| Formula | Symmetry | Case | lab value | Functional | Remark | Result |
|---|---|---|---|---|---|---|
| NaCaCrF6 | P-31c | - | - | PBE+U | - | largest atomic spin magnetic moment 2.910 μB |
| MnFeNiAl | F-43m | - | - | RPBE | - | largest atomic spin magnetic moment 2.799 μB |
| Ca2LaFeO6 | R-3 | -3.6% biaxial strain in the (0001) plane | - | DFT-PBE | - | largest atomic spin magnetic moment 2.311 μB; E_strained − E_unstrained 31.50 meV/atom; average in-plane stress (σ_xx + σ_yy)/2 (tensile > 0) -10.67 GPa |
| Ag5MnO4 | Pmn21 | - | - | DFT-r2SCAN | - | largest atomic spin magnetic moment 3.580 μB |
| GdGa2AlO6 | R3 | under uniaxial strain of +0.75% in the [0001] direction | - | DFT-PBEsol | - | largest atomic spin magnetic moment 6.780 μB; E_strained − E_unstrained 0.329 meV/atom; uniaxial tensile stress (negative in compression) 1.652 GPa |
| BaSrMn2O6 | P-6m2 | spins alternating (0001) planes | - | DFT-PBE | - | largest atomic spin magnetic moment 2.246 μB; energy relative to the FM-initialized state -257.6 meV per Mn atom |
| FePtGe2 | P21 | +2.4% biaxial strain in the (001) plane | - | WC | - | largest atomic spin magnetic moment 1.606 μB |
| CdFeSe2 | Cm | - | - | DFT-PBEsol | - | largest atomic spin magnetic moment 2.961 μB |
| Zr2NiSiP | C2/m | - | - | DFT-PBE | - | largest atomic spin magnetic moment 0.000 μB |
| NiCrO4 | Cmcm | under uniaxial strain of +0.5% in the [100] direction | - | DFT-PBEsol | - | largest atomic spin magnetic moment 1.388 μB; E_strained − E_unstrained 0.144 meV/atom; uniaxial tensile stress (negative in compression) 0.892 GPa |
| Rb2EuTl7 | Cmcm | - | - | PBE+U | - | largest atomic spin magnetic moment 6.770 μB |
| MnI2 | - | atomically thin sheet | - | DFT-HSE06 | - | largest atomic spin magnetic moment 4.510 μB |
| Cr3MnSi4 | R3 | (0001) biaxial strain, ε = +0.8% | - | LAK | doubtful | largest atomic spin magnetic moment 2.098 μB |
| HfTi2VO8 | Pmmm | +2% uniaxial strain along [001] | - | DFT-PBE | - | largest atomic spin magnetic moment 0.993 μB; E_strained − E_unstrained 4.675 meV/atom; uniaxial tensile stress (negative in compression) 6.663 GPa |
| Ag2MnSnS4 | I-42m | (001) biaxial strain, ε = +2% | - | revPBE | - | largest atomic spin magnetic moment 4.090 μB |
| CsMnVF6 | Imma | - | - | PBE+U | - | largest atomic spin magnetic moment 4.670 μB |
| MnS | Cmc21 | uniaxial [001] strain of +1%, laterally clamped | unstrained MnS (α, Fm-3m): ordered moment 5 μB (for Mn, 4.2 K) | DFT-PBEsol | - | largest atomic spin magnetic moment 3.897 μB; E_strained − E_unstrained 0.507 meV/atom; uniaxial tensile stress (negative in compression) 1.012 GPa |
| Sc2Fe4Al3B3 | Cmcm | - | - | DFT-PBE | - | largest atomic spin magnetic moment 0.530 μB |
| NiSnTa2O8 | C2/m | - | - | DFT-PBE | - | largest atomic spin magnetic moment 1.592 μB |
| CuNi3O2F6 | P21/c | - | - | DFT-r2SCAN | - | largest atomic spin magnetic moment 1.880 μB |
| YCr4Mn4Fe4 | I4/mmm | - | - | DFT-PBE | - | largest atomic spin magnetic moment 1.250 μB |
| NaLiMnO3 | Fdd2 | - | - | PBE+U | - | largest atomic spin magnetic moment 3.210 μB |
| CdZnMnO4 | P4122 | - | - | DFT-r2SCAN | - | largest atomic spin magnetic moment 2.950 μB |
| MnMoN2 | P63/mmc | - | - | DFT-HSE06 | - | largest atomic spin magnetic moment 2.891 μB |